Simulation summary

compound, case, method, remark, lg K for complex formation at 25 °C, Δ_rG° at 25 °C [kJ mol⁻¹]
aqueous complex-formation reaction Co(NO3)(H2O)5⁺ + NO3⁻ = Co(NO3)2(H2O)3⁰ + 2 H2O, "ligand, in any protonation state: nitrate", ωB97M-V/SMD//B3LYP-D4 with no outer waters, this method missed its lab check; the method's mean absolute error on like measurements is 8.1 log units, 1.0, -5.9